Calculated properties

When NaW2O5(AsO4) (#19) is calculated with r²SCAN with HSE06 band edges, the p type limit above valence band is 2.49 eV. When α-bismuth tetratitanate is calculated with r²SCAN with HSE06 band edges, the p type limit above valence band is 1.33 eV and the n type limit below conduction band is 0.56 eV. We ran r²SCAN with HSE06 band edges on Ba3SrSb2O9 (#2) and found that its p type limit above valence band is 1.43 eV. We ran r²SCAN+rVV10 with HSE06 band edges on Y2TeSe2 (#71) and found that its p type limit above valence band is 0.68 eV and its n type limit below conduction band is -0.57 eV. We ran r²SCAN with HSE06 band edges on La2MoO6 (I41/acd) (remark: only lower bounds) and found that its p type limit above valence band is 1.16 eV and its n type limit below conduction band is 0.17 eV. We ran r²SCAN with HSE06 band edges on Li8N2Se (#109) and found that its p type limit above valence band is 0.73 eV and its n type limit below conduction band is 0.81 eV. When chalcopyrite MgSnAs2 is calculated with r²SCAN+rVV10 with HSE06 band edges, the p type limit above valence band is 0.35 eV and the n type limit below conduction band is -0.22 eV. We ran r²SCAN with HSE06 band edges on cesium nitrite (#152) (remark: only lower bounds) and found that its p type limit above valence band is 2.86 eV and its n type limit below conduction band is 0.05 eV. When MgTeO4 (#13) is calculated with r²SCAN with HSE06 band edges, the p type limit above valence band is 1.35 eV and the n type limit below conduction band is -0.57 eV. We ran r²SCAN+rVV10 with HSE06 band edges on AgMgGaSe3 (#8) and found that its p type limit above valence band is 0.08 eV and its n type limit below conduction band is 0.22 eV. We ran r²SCAN with HSE06 band edges on BaSr2F6 (#139) (remark: only lower bounds) and found that its p type limit above valence band is 0.12 eV and its n type limit below conduction band is 0.58 eV. When Ca2ZrO4 (Pbam) is calculated with r²SCAN with HSE06 band edges (remark: only lower bounds), the p type limit above valence band is 1.57 eV and the n type limit below conduction band is 0.33 eV. When STO (#74) is calculated with r²SCAN with HSE06 band edges (remark: By its imaginary polar vibration the perfect crystal would distort at 0 K, and these numbers are for the undistorted form), the p type limit above valence band is 1.08 eV and the n type limit below conduction band is -1.18 eV. When ordered ZnTe0.5Se0.5 (#156) is calculated with r²SCAN+rVV10 with HSE06 band edges, the p type limit above valence band is -0.83 eV and the n type limit below conduction band is -0.16 eV. We ran r²SCAN with HSE06 band edges on carlfriesite (CaTe3O8) and found that its p type limit above valence band is 0.92 eV. We ran r²SCAN+rVV10 with HSE06 band edges on ordered Mg0.25Hg0.25Cd0.5S (#121) and found that its p type limit above valence band is 0.24 eV and its n type limit below conduction band is -0.19 eV. We ran r²SCAN with HSE06 band edges on Ba3(BO3)As (#194) and found that its p type limit above valence band is -0.50 eV and its n type limit below conduction band is -0.12 eV. We ran r²SCAN with HSE06 band edges on SrCa4O5 (C2/m) (remark: only lower bounds) and found that its p type limit above valence band is 0.05 eV and its n type limit below conduction band is 0.01 eV. We ran r²SCAN with HSE06 band edges on LaTmO3 (#62) and found that its p type limit above valence band is 0.79 eV and its n type limit below conduction band is 1.00 eV. We ran r²SCAN with HSE06 band edges on stannite copper zinc tin sulfide and found that its p type limit above valence band is 0.18 eV and its n type limit below conduction band is 0.39 eV. When K2AgAs3Se6 (#14) is calculated with r²SCAN+rVV10 with HSE06 band edges (remark: only lower bounds), the p type limit above valence band is -0.04 eV and the n type limit below conduction band is 0.67 eV. We ran r²SCAN with HSE06 band edges on CsNbB2O6 (#31) and found that its p type limit above valence band is 1.75 eV. When CaWO4 (I41/a) is calculated with r²SCAN with HSE06 band edges, the p type limit above valence band is 1.36 eV. When La3SbO3 (#12) is calculated with r²SCAN with HSE06 band edges, the p type limit above valence band is -0.36 eV and the n type limit below conduction band is 0.54 eV. We ran r²SCAN+rVV10 with HSE06 band edges on 2H-tungsten disulphide and found that its p type limit above valence band is -2.20 eV and its n type limit below conduction band is -1.10 eV. We ran r²SCAN+rVV10 with HSE06 band edges on ordered In0.25Al0.75Sb (#215) and found that its p type limit above valence band is -0.49 eV and its n type limit below conduction band is -0.10 eV. We ran r²SCAN with HSE06 band edges on CaGa2P2 (#194) and found that its p type limit above valence band is -1.21 eV and its n type limit below conduction band is 0.24 eV. When SrYF5 (#15) is calculated with r²SCAN with HSE06 band edges (remark: only lower bounds), the p type limit above valence band is 0.81 eV and the n type limit below conduction band is 1.03 eV. When TeSe5 (#5) is calculated with r²SCAN+rVV10 with HSE06 band edges, the p type limit above valence band is -0.31 eV. We ran r²SCAN with HSE06 band edges on Sr2InTaO6 (#87) (remark: The perfect crystal gains by a distortion that a defect or a carrier set off in another calculation, so it is probably unstable at 0 K, and these numbers are for the undistorted form) and found that its p type limit above valence band is 1.91 eV and its n type limit below conduction band is 1.70 eV. We ran r²SCAN+rVV10 with HSE06 band edges on Rb3Ac2BiS6 (C2/m) and found that its p type limit above valence band is 0.88 eV and its n type limit below conduction band is 1.43 eV. We ran r²SCAN with HSE06 band edges on BaHf2O5 (C2/m) and found that its p type limit above valence band is 1.29 eV and its n type limit below conduction band is 0.38 eV.